Computed values

zinc selenogallate (ZnGa₂Se₄) (P-42m) by r2SCAN meta-GGA => E_f -0.76 eV per atom
WRuIr₂ (Amm2) by r2SCAN meta-GGA => E_f -0.34 eV per atom